Simulation summary

Q: What does rSCAN give for hexagonal VTa₂N₃ (P6̄m2, No. 187)?
A: The computed E_gap is 0.0 eV.

As measured, Te (P3121) has a band gap of 0.33 eV (298 K).
Task: estimate the r²SCAN+rVV10 result for tellurium-I.
Answer: computed E_gap 0.3 eV